Computed values

Task: estimate the r2SCAN+rVV10 result for the ligand transfer F* + TiBr4 → Br* + TiFBr3, which hands Br to a top Ga atom (originally bonded to 3 F and 2 O) on fluorinated β-phase Ga2O3(010) with 11.6 F per square nanometre (periodic surface cell, 1.37 nm² in area) (remark: the surface is metastable, as it has a lower form).
Answer: d(Br–Ga) of the new bond in the product 2.48 Å